According to r2SCAN+U+rVV10, F4V (space group Cmmm, no. 65) has a bulk modulus divided by modulus of rigidity of 1.89, a speed of longitudinal sound waves of 3.73 km s⁻¹, a shear sound velocity of 2.07 km s⁻¹, a mean sound speed of 2.31 km s⁻¹, a Debye temperature (ΘD) of 298 K and a κL,min of 0.82 W/m·K.
According to r2SCAN meta-GGA, Na2S3U (space group C2/m, no. 12) has a bulk modulus divided by modulus of rigidity of 1.62, a speed of longitudinal sound waves of 4.04 km s⁻¹, a shear sound velocity of 2.35 km s⁻¹, a mean sound speed of 2.61 km s⁻¹, a Debye temperature (ΘD) of 272 K and a κL,min of 0.60 W/m·K.
At the r2SCAN meta-GGA level, Ag4LaMgZn2 (space group R-3m, no. 166) (remark: metallic, and in good metals electrons carry most of the heat) shows a bulk modulus divided by modulus of rigidity of 3.58, a speed of longitudinal sound waves of 3.60 km s⁻¹, a shear sound velocity of 1.62 km s⁻¹, a mean sound speed of 1.83 km s⁻¹, a Debye temperature (ΘD) of 201 K and a κL,min of 0.52 W/m·K.
According to r2SCAN+U, Mn3OF5 (space group C2/m) has a bulk modulus divided by modulus of rigidity of 3.05, a speed of longitudinal sound waves of 6.18 km s⁻¹, a shear sound velocity of 2.95 km s⁻¹, a mean sound speed of 3.32 km s⁻¹, a Debye temperature (ΘD) of 429 K and a κL,min of 1.3 W/m·K.
According to r2SCAN meta-GGA, β-Na2O7U2 has a bulk modulus divided by modulus of rigidity of 1.85, a speed of longitudinal sound waves of 4.32 km s⁻¹, a shear sound velocity of 2.42 km s⁻¹, a mean sound speed of 2.70 km s⁻¹, a Debye temperature (ΘD) of 328 K and a κL,min of 0.85 W/m·K.
According to r2SCAN meta-GGA, Ca2PtSi3 (space group P6/mmm, no. 191) (remark: metallic, and in good metals electrons carry most of the heat) has a bulk modulus divided by modulus of rigidity of 1.49, a speed of longitudinal sound waves of 5.65 km s⁻¹, a shear sound velocity of 3.36 km s⁻¹, a mean sound speed of 3.72 km s⁻¹, a Debye temperature (ΘD) of 404 K and a κL,min of 0.92 W/m·K.
At the r2SCAN meta-GGA level, Cu3S2Se2Si (space group C2, no. 5) (remark: metallic, and in good metals electrons carry most of the heat) shows a bulk modulus divided by modulus of rigidity of 2.74, a speed of longitudinal sound waves of 5.02 km s⁻¹, a shear sound velocity of 2.49 km s⁻¹, a mean sound speed of 2.79 km s⁻¹, a Debye temperature (ΘD) of 312 K and a κL,min of 0.78 W/m·K.
At the r2SCAN meta-GGA level, Heusler InMnPd2 (remark: metallic, and in good metals electrons carry most of the heat) shows a bulk modulus divided by modulus of rigidity of 4.16, a speed of longitudinal sound waves of 4.30 km s⁻¹, a shear sound velocity of 1.83 km s⁻¹, a mean sound speed of 2.07 km s⁻¹, a Debye temperature (ΘD) of 244 K and a κL,min of 0.69 W/m·K.